Sc<sub>2</sub>CBi (P6<sub>3</sub>/mmc) / r2SCAN, for the best-conducting or the mean polarisation (remark: above a zero of ε1 at 3.46 eV that is too damped to count) / energy of the first plasmon for the polarisation of highest conductivity or averaged over polarisations: 6.60 eV
NaCa3IrO6 (R-3c), (11-20) surface / r²SCAN / E<sub>vac</sub> − E<sub>VBM</sub>: 3.06 eV